LiCa4Ag3 (Pmm2) by r2SCAN => Re(ε) at 633 nm -11, ε2 at 633 nm 5.9
BaPt3Al5 (Cmcm) by r2SCAN => Re(ε) at 633 nm -8.4, ε2 at 633 nm 11
Sc2In3Ga3 (Pmmm) by r2SCAN => Re(ε) at 633 nm -16, ε2 at 633 nm 34
HfGaSn (Cmcm) by r2SCAN => Re(ε) at 633 nm 6.7, ε2 at 633 nm 30
Sr3TlBi2 (Immm) by r2SCAN+rVV10 => Re(ε) at 633 nm 7.1, ε2 at 633 nm 25
ZnGa8 (I4/mmm) by r2SCAN => Re(ε) at 633 nm -44, ε2 at 633 nm 15
BaMg2Ir (Cmcm) by r2SCAN => Re(ε) at 633 nm -3.8, ε2 at 633 nm 15
ScPt5Zn4 (P4/mmm) by r2SCAN => Re(ε) at 633 nm -8.9, ε2 at 633 nm 17
Y3MgNi2 (P4/mmm) by r2SCAN => Re(ε) at 633 nm -1.1, ε2 at 633 nm 12
Pd4Pt4Au (I4/mmm) by r2SCAN => Re(ε) at 633 nm -18, ε2 at 633 nm 20
Sc3MgRu2 (P4/mmm) by r2SCAN => Re(ε) at 633 nm 1.3, ε2 at 633 nm 16
Pt2AuTe3 (P-3m1) by r2SCAN => Re(ε) at 633 nm -4.2, ε2 at 633 nm 33
Pd2CuAu3In3 (P-62m) by r2SCAN => Re(ε) at 633 nm -14, ε2 at 633 nm 8.2
LaSc2S4 (Cmcm) by r2SCAN => Re(ε) at 633 nm 4.3, ε2 at 633 nm 0.74
BaPtBi (Imma) by r2SCAN+rVV10 => Re(ε) at 633 nm 2.9, ε2 at 633 nm 11
PdIr5S8 (F-43m) by r2SCAN => Re(ε) at 633 nm 9.5, ε2 at 633 nm 8.1